ScHfIrGa in P4mm, Ir-193 Mossbauer data | DFT (r2SCAN) | Ir Mössbauer shift δ (w.r.t. Ir metal) 1.29 mm/s
La$_{3}$Ir$_{2}$Ge$_{4}$ in C2/m, Ir-193 Mossbauer data | DFT (r2SCAN) | Ir Mössbauer shift δ (w.r.t. Ir metal) -0.19 mm/s
Ni$_{12}$IrZn$_{3}$ in P4/mmm, Ir-193 Mossbauer data | DFT (r2SCAN) | Ir Mössbauer shift δ (w.r.t. Ir metal) 0.86 mm/s
monoclinic Na3IrCl7 in Cm, #8, 193Ir Mössbauer spectrum | r2SCAN+rVV10 | Ir Mössbauer shift δ (w.r.t. Ir metal) -1.11 mm/s
IrF$_{4}$ in P2$_{1}$2$_{1}$2$_{1}$, Ir-193 Mossbauer data | DFT (r2SCAN) | Ir Mössbauer shift δ (w.r.t. Ir metal) -1.96 mm/s
IrZn$_{5}$ in Cmmm, Ir-193 Mossbauer data | DFT (r2SCAN) | Ir Mössbauer shift δ (w.r.t. Ir metal) -0.92 mm/s
Y$_{4}$RhIr$_{2}$ in R-3m, Ir-193 Mossbauer data | DFT (r2SCAN) | Ir Mössbauer shift δ (w.r.t. Ir metal) 2.31 mm/s
IrSbXeF12 in Cc, 193Ir Mössbauer spectrum | r2SCAN+rVV10 | Ir Mössbauer shift δ (w.r.t. Ir metal) -0.46 mm/s
Sc$_{4}$MgIr$_{2}$Cu in R-3m, Ir-193 Mossbauer data | DFT (r2SCAN) | Ir Mössbauer shift δ (w.r.t. Ir metal) 1.91 mm/s
Na$_{2}$PaIrO$_{6}$ in C2/m, Ir-193 Mossbauer data | DFT (r2SCAN) | Ir Mössbauer shift δ (w.r.t. Ir metal) -0.12 mm/s
Rh$_{5}$Ir in Cmmm, Ir-193 Mossbauer data | DFT (r2SCAN) | Ir Mössbauer shift δ (w.r.t. Ir metal) 0.72 mm/s
BaIrO$_{3}$ in Cmcm, Ir-193 Mossbauer data | DFT (r2SCAN) | Ir Mössbauer shift δ (w.r.t. Ir metal) -0.92 mm/s